HSE06 on r2SCAN+rVV10 geometries run on superlattice of alternating (001) layers of rock-salt MgO and ZnO, period of 1 + 1 cation planes, relaxed to zero stress (remark: not checked against measurements) finished: energy with respect to 0.5 rock-salt MgO + 0.5 wurtzite ZnO = 125.2 meV per formula unit